Simulation summary

interface model of orthorhombic Hf0.5Zr0.5O2(100) on a-SiO2, O vacancy (charge +2; 4.5 Å into the orthorhombic Hf0.5Zr0.5O2 from the interface; nearest its centre are O at 2.1 Å, O at 2.3 Å and Zr at 2.3 Å) in a stack | PBEsol on HSE06 geometries (remark: atoms' shifts narrowly missed their lab check; one small model of the interface; the alloy is an ordered stand-in) | defect-induced O 1s core-level binding-energy shift without final-state effects, for an individual atom 3.3 Å from the defect centre 0.21 eV | defect-induced Hf 4f core-level binding-energy shift without final-state effects, for an individual atom 3.4 Å from the defect centre 0.18 eV | defect-induced O 1s core-level binding-energy shift without final-state effects, for an individual atom 3.4 Å from the defect centre 0.20 eV | defect-induced Zr 3d core-level binding-energy shift without final-state effects, for an individual atom 3.5 Å from the defect centre 0.39 eV
SiO2/Si(001) interface, Si dangling bond (backed by three O) with added Br (charge 0; 2.9 Å into the amorphous SiO2 from the interface; nearest its centre are Br at 1.1 Å, Si at 1.1 Å and O at 2.2 Å) in a stack | PBEsol on HSE06 geometries (remark: atoms' shifts narrowly missed their lab check; one small model of the interface) | defect-induced O 1s core-level binding-energy shift without final-state effects, for an individual atom 3.7 Å from the defect centre 0.04 eV | initial-state contribution to the defect-induced Si 2p binding-energy shift ΔEB, averaged over 2 atoms at a distance of 3.8 Å from the defect center 0.10 eV | defect-induced O 1s core-level binding-energy shift without final-state effects, for an individual atom 3.9 Å from the defect centre -0.11 eV | defect-induced O 1s core-level binding-energy shift without final-state effects, for an individual atom 4.4 Å from the defect centre 0.08 eV | defect-induced ΔEB(O 1s) (initial state, one atom 4.5 Å from the defect center, lower of 2 distinct values there) 0.02 eV | initial-state O 1s core-level shift (CLS) in binding energy due to the defect for a single atom at 4.5 Å from its centre (higher in value of 2 inequivalent sites there) 0.08 eV
SiO2/4H-SiC stack with (0001) and (000-1) interfaces, O vacancy with added F (charge 0; spin moment 1 μB; 1.0 Å into the amorphous SiO2 from the interface at the Si face (0001) of 4H-SiC; nearest its centre are F at 0.1 Å, Si at 1.7 Å and Si at 2.2 Å) in a stack | PBEsol on HSE06 geometries (remark: atoms' shifts narrowly missed their lab check; one small model of the interface) | defect-induced O 1s core-level binding-energy shift without final-state effects, for an individual atom 3.1 Å from the defect centre 0.08 eV | defect-induced C 1s core-level binding-energy shift without final-state effects, for an individual atom 3.1 Å from the defect centre 0.14 eV | defect-induced O 1s core-level binding-energy shift without final-state effects, for an individual atom 3.2 Å from the defect centre 0.08 eV | initial-state contribution to the defect-induced O 1s binding-energy shift ΔEB, averaged over 2 atoms at a distance of 3.3 Å from the defect center 0.08 eV | defect-induced Si 2p core-level binding-energy shift without final-state effects, for an individual atom 3.4 Å from the defect centre 0.05 eV | initial-state contribution to the defect-induced Si 2p binding-energy shift ΔEB, averaged over 2 atoms at a distance of 3.5 Å from the defect center 0.03 eV